single-layer WS2 stacked on polar single-layer CuGaP2Se6, 2×2-on-1×1 interface, polar layer strained to the common lattice, its dipole toward WS2 relative to its dipole pointing away by HSE06 on r2SCAN+rVV10 geometries (remark: not checked against measurements) -> change in conduction band offset (WS2 CBM minus polar-layer CBM) -0.341 eV, change in the interlayer electrostatic potential offset (mean over WS2 atoms minus mean over polar-layer atoms) 0.314 V
zero-bias junction of FE Hf0.5Zr0.5O2(001) (Pca2_1) with Ti-terminated TiN(111) on both sides, 8 cation planes thick, ordered alloy, rock-salt TiN strained to fit the film, abrupt single-domain model, polarization counted from cubic fluorite, with 1/2 N added for each outermost cation at its top interface by TASK on r2SCAN+rVV10 geometries (remark: not checked against measurements; a band edge is near the Fermi level in r2SCAN+rVV10, so carriers may spill into the film; such voltages were far off in lab checks, mostly with the wrong sign) -> built-in voltage V_bi (top minus bottom electron barrier, D = 0) 0.01 V
low-cristobalite SiO2(101) (single-silanol coverage: 4.9 nm⁻²), band of the skeletal bend at C bonded to Mo and O (mixed with the skeletal bend at Mo bonded to five C and O; the 2nd highest in wavenumber of 4 such; 3 modes per cell) at the reacting site after the step Mo(CO)6 → Mo(CO)5* + CO, 1.6 nm² per periodic cell by DFT-PBEsol (remark: such values missed their lab check in r2SCAN+rVV10; the product may have lower forms) -> intensity-weighted ⟨ν̃_harm⟩ 544 cm⁻¹
gas-phase dissociative ionization e⁻ + HfMe3 → HfMe2⁺ + CH3 + 2 e⁻ by r2SCAN-D4//ωB97X-D3(BJ) (remark: not checked against measurements) -> thermodynamic threshold energy at 0 K 9.34 eV
the reaction Al(CH3CH(CH2)CH3)Br* → AlBr* + CH3CH(CH2)CH3* on Al-terminated Al3Ti(110) by harmonic transition-state theory on optB88-vdW//rev-vdW-DF2 (remark: the same calculation in rev-vdW-DF2 missed its lab check on barriers) -> base-10 logarithm of the forward reaction rate constant in s⁻¹ at 200 °C 7.7, base-10 logarithm of the forward reaction rate constant in s⁻¹ at 300 °C 8.5, base-10 logarithm of the forward reaction rate constant in s⁻¹ at 400 °C 9.0, log10 of the backward rate constant in site⁻¹ s⁻¹ at 300 °C and unit coverages 12.5
gas-phase ion-pair formation e⁻ + RhCp(C2Me2) → Rh(C2Me2)⁺ + Cp⁻ + e⁻, C2Me2: 2-butyne by PBE0-D3(BJ)//ωB97X-D3(BJ) (remark: not checked against measurements; a ground state's spin is unsure) -> thermodynamic threshold energy at 0 K 8.98 eV
bare Mo(110), reaction [CHO2]* + MoCl5 → Cl* + [CHO2]MoCl4* at a full inhibitor layer of HCOOH (bound by HCOOH → CHO2* + ½ H2; 7.2 per nm²), 1.54 nm² cell, gas at 10 Pa by transition-state theory on optB88-vdW//r2SCAN+rVV10 (remark: not checked against measurements; each molecule is taken to wait as the bound ion; from a constrained structure, not a true saddle; the constraint may raise the top; with estimated vibrations) -> log10 of the rate constant of the reverse reaction in s⁻¹ at 400 °C 10.2
O-precovered Ru(0001) (0.25 ML, hcp sites, 2×2), C atom (bonded to 2 H and 2 C; 1.5 Å above the adsorbate-free surface's top heavy atom) of intact adsorbed butanal, surface coverage 0.99 nm⁻² by RPBE ΔSCF on r2SCAN+rVV10 geometries (remark: not checked against measurements) -> core-level C 1s binding-energy shift (relative to C bonded to 2 H and 2 C in gaseous butanal, 1.52 and 1.52 Å from its heavy neighbours, after adding the adsorbate-free surface's work function) -1.52 eV
Ba3Pt4Al4 in Cmcm, r2SCAN structure, axes b < a < c by PBEsol + Boltzmann transport with a constant mean free path (remark: the same calculation in r2SCAN missed its lab check) -> n_H(295 K) from the magnitude of the mean Hall coefficient 1.85 ×10²² cm⁻³, μ_H/λ at 295 K (mean free path λ in nm) 1.22 cm2/V·s
surface step Sc(C2H5)I2* + H* → ScI2* + C2H6* on the Al/Sc-terminated (111) face of Al3Sc by rev-vdW-DF2 (remark: the saddle is only one stage's, and another may be higher; DFT didn't follow the whole path) -> scandium-carbon distance in the activated complex (bond being broken) 2.33 Å, C–H distance in the transition state, forming bond 1.63 Å, modulus of the imaginary harmonic frequency of the transition structure on a rigid slab 837 cm⁻¹, q_Bader(ads) at the TS -0.67 e, zero-point vibrational energy correction to the forward reaction barrier -0.01 eV
bare W(110) surface, reaction SiH3(NSi2H6) → SiH2(NSi2H6)* + H* at a full inhibitor layer of (dimethylamino)trimethylsilane (bound by SiMe3(NMe2) → SiC5H14N* + ½ H2; 2.0 per nm²), in-plane cell area 1.48 nm², pressure of the gas 10 Pa by transition-state theory on optB88-vdW//r2SCAN+rVV10 (remark: not checked against measurements; the inhibitors move aside, over an unknown barrier; with estimated vibrations) -> log10 of the rate constant of the reverse reaction in s⁻¹ at 250 °C 10.0, log10 of the reaction probability at 250 °C 0.0
amorphous In-Ga-Zn oxide (In:Ga:Zn = 10:1:1), O atom (bonded to 3 In and 1 Zn; 3.20 Å from the defect) at an O vacancy holding two H (charge +2; as one H on metal and a hydroxyl; the missing O was bonded to 2 In, 1 Ga and 1 Zn; nearest metals In at 2.1 Å, Zn at 2.2 Å, In at 2.2 Å, Ga at 2.4 Å and Ga at 3.7 Å) by LAK on r2SCAN geometries (remark: such values missed their lab check; a learned potential made the glass) -> ¹⁷O quadrupole coupling constant (C_Q) -1.62 MHz
GaN(10-10) fully covered with Ga–OH and N–H groups (one adsorbate per top-layer Ga or N), band of the bend of OH bonded to Ga (6 modes per cell), 1.0 nm² per periodic cell by rev-vdW-DF2 (remark: not checked against measurements) -> out-of-plane IR intensity per cell 150 km/mol
amorphous InGaZnO4 with 6.9 OH per nm², C atom (bonded to 3 H and N; one of 6 alike) of intact adsorbed SiH(NMe2)3, coverage 0.86 per nm² by r2SCAN ΔSCF on r2SCAN+rVV10 geometries (remark: its lab check passed, but had no case like this; one small patch, and a learned potential made the glass; the surface is metastable, as it has a lower form; at best metastable, as a reacted form is lower) -> C 1s core ionization energy (relative to the vacuum level of the surface with no adsorbate, calibrated using one experimental peak) 290.33 eV
Si substituting for Mo at the coincidence interface of tetragonal MoSi2(110) with Ru(0001), one antisite defect in every 1.24 nm², 7:19 surface cells coincident, 4.2° twist, Ru lattice strained by 1.6% and 1.3% by DFT-r2SCAN (remark: not checked against measurements; an idealized interface, with no sites tried inside the Ru; a lower structure may exist; a lower, rearranged form isn't counted; the conductor would break within itself first) -> free-surface segregation energy from a substitutional site in bulk MoSi2 (negative if bound) (antisite atom on the Ru fracture surface) -5.27 eV
wurtzite aluminum nitride in P6_3mc, substitutional Pd impurity at the Al site (Pd_Al) by DFT-r2SCAN -> minimum Pd–N interatomic distance in charge state +2 1.99 Å, displacement of Pd from the lattice site in charge state +2 0.11 Å, minimum Pd–N interatomic distance in charge state +1 2.02 Å, displacement of Pd from the lattice site in charge state +1 0.09 Å, minimum Pd–N interatomic distance in charge state 0 2.09 Å, displacement of Pd from the lattice site in charge state 0 0.00 Å
amorphous In-Ga-Zn oxide (In:Ga:Zn = 1:3:2), O atom (bonded to 1 In, 1 Ga and 2 Zn; 2.98 Å from the defect) at an O vacancy holding two H (charge 0; as two H on metals; the missing O was bonded to 1 Ga and 3 Zn; nearest metals Ga at 1.8 Å, Zn at 2.0 Å, Zn at 2.2 Å, Zn at 2.2 Å and Ga at 3.0 Å) by DFT-r2SCAN (remark: such values missed their lab check; a learned potential made the glass) -> ¹⁷O quadrupole coupling constant (C_Q) -2.79 MHz, quadrupolar asymmetry parameter η_Q 0.19
amorphous Si3N4 with 4.3×10¹⁴ cm⁻² NH2 and 4.3×10¹⁴ cm⁻² NH, Mo(CO)6 adsorbed on a full inhibitor layer of benzenethiol (bound by PhSH + NH2* → C6H5S* + NH3; 3.4 per nm²), in-plane cell area 1.16 nm², pressure of the gas 10 Pa by transition-state theory on HSE06-D3(BJ)//r2SCAN+rVV10 (remark: not checked against measurements; one patch of a glass that a learned potential made; the slab has a lower form; with estimated vibrations) -> log10 θ_eq of the intact molecule at 250 °C, neglecting reactions -8.5
F adsorbed on clean diamond C(100)-2×1 with unbuckled dimers, 7.9 atoms/nm², reaction 1/2 F2(g) → F(surface), 1.01 nm² slab cell by r2SCAN+rVV10 (remark: this method missed its lab check on metals; r2SCAN+rVV10's magnetism here may be an artefact) -> ΔE_r averaged over coverage from 0 to this value -3.97 eV, avg. reaction energy, initial coverage 4.0 nm⁻², final coverage as stated -3.96 eV
bare Rh(111), C atom (bonded to 3 H and N; one of 8 alike) of intact adsorbed Hf(NMe2)4, coverage 1.01 per nm² by r2SCAN ΔSCF on r2SCAN+rVV10 geometries (remark: its lab check passed, but had no case like this) -> E_B(C 1s) (E_F = 0, calibrated to one experimental line) 285.41 eV
thermal ALD of MoSi2 on Si-terminated tetragonal MoSi2(112) from MoF5, then SiH3N(CH3)2, doses: 10 Pa for 2 s then 100 Pa for 10 s, with 5 s purges by a mean-field microkinetic model on r2SCAN+rVV10//rev-vdW-DF2 (worse than guessing on published processes) (remark: this model missed its lab check; growth from the precursor alone may be false; saturation is unsure, as dense layers rebuild the surface; unlimited, CVD-like growth from an endless supply of gas, off the film's composition; the outcome rests on a by-product's vapour pressure, which is very unsure) -> net GPC (Mo, 200 °C) 12 atoms/nm², net GPC (Si, 200 °C) 0.13 atoms/nm²
SiCH2CHCH2* ⟶ CH2CHCH2* + Si* at the Ni-terminated (100) facet of δ-phase Ni2Si (lattice constants b < a < c) by RPBE//rev-vdW-DF2 (remark: not checked against measurements; the surface itself rearranges) -> reaction energy for separately adsorbed reactants and products 0.08 eV
H/Si(100)-(2×1) at one H per dimer atom, reaction Si-H* + RuCpEt(CO)2 → Si-Ru(C5H5)(CO)2* + C2H6 (RuCpEt(CO)2 = dicarbonyl(cyclopentadienyl)(ethyl)ruthenium), in-plane cell area 1.18 nm² by rev-vdW-DF2//r2SCAN+rVV10 (remark: not checked against measurements) -> ΔE_rxn (separated reactants → adsorbed products) -1.91 eV, net reaction energy with reactants and products at infinite separation -1.68 eV, ΔE_des (gaseous product) 0.22 eV
adsorbed WOF3 on Si-terminated tetragonal WSi2(112) by r2SCAN+rVV10//rev-vdW-DF2 (remark: the same calculation in rev-vdW-DF2 missed its lab check on binding energies; some starts fell apart, so it may be short-lived) -> free energy of adsorption with harmonic vibrational contributions at 200 °C and 10 Pa -2.14 eV, free energy of adsorption with harmonic vibrational contributions at 300 °C and 10 Pa -1.84 eV, free energy of adsorption with harmonic vibrational contributions at 400 °C and 10 Pa -1.54 eV
h-boron nitride in P6_3/mmc, substitutional W impurity at the B site (W_B) by DD-RSH-CAM -> minimum W–N interatomic distance in charge state 0 1.91 Å, displacement of W from the lattice site in charge state 0 1.28 Å, minimum W–N interatomic distance in charge state -1 1.96 Å, displacement of W from the lattice site in charge state -1 1.40 Å, minimum W–N interatomic distance in charge state -2 2.01 Å, displacement of W from the lattice site in charge state -2 1.41 Å
amorphous multicomponent oxide with In, Ga and Zn cations in a mole ratio of 2:1:2, O atom (bonded to 1 In, 1 Ga and 1 Zn; to 1 In, 1 Ga and 2 Zn without the defect; 2.83 Å from the defect) at an O vacancy holding one H (charge +1; as H on metal; the missing O was bonded to 1 In, 1 Ga and 1 Zn; nearest metals Ga at 1.6 Å, Zn at 2.0 Å, In at 2.4 Å, Zn at 3.5 Å and Zn at 3.7 Å) by DFT-r2SCAN (remark: such values missed their lab check; a learned potential made the glass) -> ¹⁷O quadrupole coupling constant (C_Q) 4.23 MHz, quadrupolar asymmetry parameter η_Q 0.66
hexagonal titanium (Ti) in P6_3/mmc, Si substituting for Ti at the I2 intrinsic stacking fault on (0001) by DFT-r2SCAN (remark: this method probably overstates the magnetism) -> m_Si at the fault-plane nearest site 0.00 Bohr magnetons
gaseous InCl2(PMe3), name: dichloro(trimethylphosphine)indium by ωB97M-V//ωB97X-D3(BJ) (remark: not checked against measurements) -> adiabatic ionization potential 6.32 eV
gas-phase dissociative ionization e⁻ + InH2(NHMe) → InH(NHMe)⁺ + H + 2 e⁻ by CCSD(T)//ωB97X-D3(BJ) (remark: not checked against measurements) -> thermodynamic threshold energy at 0 K 9.62 eV
a free-standing (110) film of 8 cation layers cut from cubic (fluorite, Fm-3m) CeO2, with 2 H2O taken up on each face per 42 Å² cell by r2SCAN+rVV10 (remark: not checked against measurements) -> d_1,2 (cation layers numbered from the surface, mean of both surfaces) 1.816 Å, d_2,3 (cation layers numbered from the surface, mean of both surfaces) 1.964 Å, d_3,4 (cation layers numbered from the surface, mean of both surfaces) 1.899 Å, d_4,5 (cation layers numbered from the surface, mean of both surfaces) 1.934 Å
ZrO2 in Pca21, interstitial P by DD-RSH-CAM (remark: a lower state may be missing; this method missed its lab check) -> (3+/+) CTL above the VBM 4.41 eV, (3+/+) CTL below the CBM 2.06 eV
TaRhTe4 in Pmn21, r2SCAN structure, axes a < b < c by DFT-r2SCAN (remark: without dispersion, so weakly bound layers or chains may lie too far apart; its Fermi surface is small, so slight doping could change this greatly) -> product of bulk resistivity and electron mean free path for current along a, with constant mean free path 90.6 ×10⁻¹⁶ Ω m², ρ₀λ product along b (constant mean free path approximation) 511 ×10⁻¹⁶ Ω m², ρ₀λ product along c (constant mean free path approximation) 378 ×10⁻¹⁶ Ω m², ρ_0λ from the directionally averaged conductivity in the constant-mean-free-path approximation 192 ×10⁻¹⁶ Ω m²